Simulation summary

compound & symmetry & system & method & remark & surface energy [J/m2] \\
\hline
Li$_2$Se$_2$Sr (11$\bar{2}$0) & P$\bar{3}$m1, trigonal & 10.7 Å film & TPSS & doubtful: it includes the strain energy of another functional's geometry & 0.5 \\
Cu$_2$MnNi (100) & I$\bar{4}$m2, tetragonal & 7.2 Å film & DFT (PBEsol) & - & 2.2 \\
IrB (iridium monoboride) & Pnma, orthorhombic & (100) facet, 11.5 Å film & SCAN+rVV10 & doubtful: it includes the strain energy of another functional's geometry & 1.5 \\
Hf8C2N3 & C2/m & (110) surface, 11.0 Å film & TM & doubtful: it includes the strain energy of another functional's geometry & 2.6 \\
CdMgTe$_4$Zn$_2$ (11$\bar{2}$0) & R3m, rhombohedral & 6.6 Å film & r2SCAN meta-GGA & - & 0.3 \\
UPO4Cl & Cmcm & (001) surface, 7.0 Å film & DFT (PBEsol) & - & 0.5 \\
FeHfMgSc (110) & P4mm, tetragonal & 10.8 Å film & HSE06 hybrid DFT & doubtful: it includes the strain energy of another functional's geometry & 1.5 \\
AlAuTi (11$\bar{2}$0) & P$\bar{6}$m2, hexagonal & 6.5 Å film & r²SCAN+SOC & doubtful: it includes the strain energy of another functional's geometry & 1.8 \\
In$_3$Sn (100) & I4/mmm, tetragonal & 9.4 Å film & MACE-MPA-0 (machine-learned potential) & - & 0.3 \\
Cs$_2$Pt$_3$Te$_4$ (110) & Fmmm, orthorhombic & 6.0 Å film & PET-OMAD-S+D3(BJ) (machine-learned potential) & - & 0.9 \\
Ca2ZnNAs & P21/m & (100) surface, 6.3 Å film & r2SCAN meta-GGA & - & 0.8 \\
Nb$_2$Ni$_3$Si Laves phase (10$\bar{1}$0) & - & 12.5 Å film & r2SCAN meta-GGA & - & 2.6 \\
GaTiZn (11$\bar{2}$0) & P$\bar{6}$m2, hexagonal & 16.7 Å film & r²SCAN+SOC & - & 1.5 \\
BaSr (10$\bar{1}$0) & P$\bar{3}$m1, trigonal & 3.7 Å film & DFT-LDA & doubtful: it includes the strain energy of another functional's geometry & 0.4 \\
BaCaCu$_2$Si$_2$ (11$\bar{2}$0) & P$\bar{3}$m1, trigonal & 8.2 Å film & DFT (PBEsol) & - & 1.0 \\
BiInSe$_3$ (100) & Pnma, orthorhombic & 4.9 Å film & PBEsol+D3(BJ) & doubtful: it includes the strain energy of another functional's geometry & 0.5 \\
As$_2$Ni$_8$Sn (100) & P$\bar{1}$, triclinic & 8.2 Å film & r2SCAN meta-GGA & - & 1.4 \\
IrPdRh (10$\bar{1}$0) & P$\bar{3}$m1, trigonal & 7.0 Å film & DFT-LDA & doubtful: it includes the strain energy of another functional's geometry & 3.0 \\
RbHS & Cmcm & (100) surface, 9.8 Å film & MS1 & doubtful: it includes the strain energy of another functional's geometry & 0.2 \\
GeNi$_2$SiTa$_2$ (110) & Pmc2$_1$, orthorhombic & 9.8 Å film & r2SCAN meta-GGA & - & 2.7 \\
RuTi$_3$ (010) & Cmcm, orthorhombic & 17.7 Å film & r²SCAN+rVV10+SOC & doubtful: it includes the strain energy of another functional's geometry & 2.3 \\
Ge$_5$S$_2$Se$_2$Te (010) & Cm, monoclinic & 3.9 Å film & SG4 & doubtful: it includes the strain energy of another functional's geometry & 0.2 \\
Sc$_2$Y$_3$ (11$\bar{2}$0) & R$\bar{3}$m, rhombohedral & 3.4 Å film & DFT-LDA & doubtful: it includes the strain energy of another functional's geometry & 1.4 \\
PbSnSe2 & R-3m & (11-20) surface, 8.5 Å film & r²SCAN+SOC & doubtful: it includes the strain energy of another functional's geometry & 0.2 \\